Simulation summary

compound  symmetry  system  theory  remark  result
Ni3MnS4  #215  N substitutional on S, 1 of 16 replaced  r2SCAN+rVV10+SOC  -  ΔE_sub 1.77 eV
ordered Mg0.75Cd0.25O  #31  Na substitutional on Mg (site 2 of 2), 1 of 12 replaced  B1WC  doubtful: the k-mesh, or the interpolation on it, may be too coarse  calculated widest band gap in the vicinity of the Fermi level 2.785 eV; calculated HOMO-LUMO gap 0.000 eV
WO3  Pm-3m  Ir substituting for W, 1 in 8  MS0  doubtful: the moment doesn't fit the electron count, so bands are partly filled on this k-mesh  net spin magnetization integrated over the cell 2.333 Bohr magnetons; maximum local spin moment 0.964 Bohr magnetons
fluorite-type NpH2(111) surface  -  5.9 Å thick layer  rVV10  not the ground state; doubtful: it includes the strain energy of another functional's geometry  surface energy γ 1.10 J/m2
ordered PbS0.4Te0.6  #12  Se substitutional on Te (site 1 of 2), 1 of 9 replaced  r2SCAN  -  ΔE_sub -0.32 eV
Sc4Ir2Au  R-3m  -  PBEsol  -  average DOS within approximately ±0.4 eV of the Fermi level 0.566 states/eV per atom
Ga3InAsSb3  #25  neutral vacancy on the As sublattice, simulation box of 32 atoms  r2SCAN  -  avg. 1NN radial relaxation around the defect (+ outward, − inward) -0.072 angstrom; maximum change in position of a host atom 0.631 angstrom
Zn2Ag3Mg3(100) surface  #71  6.7 Å thick layer  r2SCAN  -  average nearest-neighbor distance 2.680 angstrom; height difference between the highest and lowest nuclei in the film 6.194 angstrom; closest atom–atom distance 2.603 angstrom
In3Al2GaP6  Cm  -  vdW-DF-C09  doubtful  effective mass of electrons 0.12 m₀
VSe2  P-6m2  -  HSE06+D3  -  V/N 20.4 Å³/atom
B2 PdCa(110) surface  -  7.4 Å thick layer  PET-OMat-S (machine-learned potential)  -  surface energy γ 0.68 J/m2
ordered HgSe0.5Te0.5(100) surface  #31  9.0 Å thick layer  LAK  doubtful: it includes the strain energy of another functional's geometry  surface energy γ 0.12 J/m2
FeWV2(110) surface  #225  8.3 Å thick layer  r2SCAN+rVV10  doubtful: a missing or small moment may come from starting with too little spin, or none  surface energy γ 3.50 J/m2
AlTi4Sb(110) surface  #12  6.8 Å thick layer  r2SCAN  -  surface energy γ 1.99 J/m2
AlRbPH(11-20) surface  #186  5.9 Å thick layer  HSE06  -  CBM depth below vacuum 2.12 eV
Hg2CdSnS4  #82  -  PET-OMAD-S (machine-learned potential)  doubtful: the cell and its end members may not have kept one structure  mixing enthalpy with respect to I-42m SnHg3S4 and I-42m SnCd3S4 1.823 meV atom⁻¹
Ni8ScP2(001) surface  #12  13.4 Å thick layer  PBEsol  -  surface energy γ 2.17 J/m2
BaMn2Bi2  I4/mmm  -  SevenNet-0 (machine-learned potential)  not the ground state  V/N 28.8 Å³/atom
LaBaNO  #160  neutral Ba antisite on the La site, 28-atom host supercell, chemical potentials taken from the elemental phases  r2SCAN  -  E_f 3.00 eV
Pd6Pt2V  #69  -  PBEsol  -  average DOS within approximately ±0.4 eV of the Fermi level 1.043 states/eV per atom
cubic double perovskite MoYBa2O6(110) surface  -  11.8 Å thick layer  r2SCAN  -  electron work function 3.02 eV
Pt2HfScSr  #119  -  r2SCAN  -  cell length a 4.575 angstrom; length of lattice vector c 11.14 angstrom; ρ 9.987 g cm⁻³; average nearest-neighbor distance 2.861 angstrom; closest atom–atom distance 2.700 angstrom
Ca3Mg2Cu2As4  P-3m1  Sc substituting for Ca (9-fold site), 1 in 9  r2SCAN  doubtful: the moment doesn't fit the electron count, so bands are partly filled on this k-mesh  net spin magnetization integrated over the cell 0.625 Bohr magnetons; maximum local spin moment 0.313 Bohr magnetons
Ni3Ru4  -  (100) thin film, roughly 8 Å in thickness, a {221} face of the cubic parent, outermost ruthenium substituted with rhodium  r2SCAN  -  electron work function 4.65 eV
AlIn4P3Sb2  #119  -  r2SCAN  -  V/N 28.2 Å³/atom
Bi4Sb2Se4Te5  #8  -  r2SCAN+rVV10  doubtful: it includes the strain energy of another functional's geometry  formation energy -0.27 eV per atom
Ag6SiSO8  #141  Au substitutional on Ag (4-fold site), 1 of 12 replaced  rev-vdW-DF2  -  calculated widest band gap in the vicinity of the Fermi level 0.881 eV
Cd4Mg2S3Se3  #10  -  HSE03  -  calculated widest band gap in the vicinity of the Fermi level 0.671 eV; calculated HOMO-LUMO gap 0.671 eV
Ga4HgAs4S  #160  -  MACE-MPA-0 (machine-learned potential)  -  bulk modulus B 59 GPa
FePt4Ni4  I4/mmm  (100) surface, 7.8 Å film  PBEsol  -  surface energy γ 2.59 J/m2
Mo2W2Si6GeC9  #160  middle impurity pair  rev-vdW-DF2  -  average DOS within approximately ±0.4 eV of the Fermi level 0.348 states/eV per atom
PtIr3Zr2Si4  #115  neutral Zr self-interstitial, simulation box of 30 atoms  SCAN+rVV10  -  average DOS within approximately ±0.4 eV of the Fermi level 0.357 states/eV per atom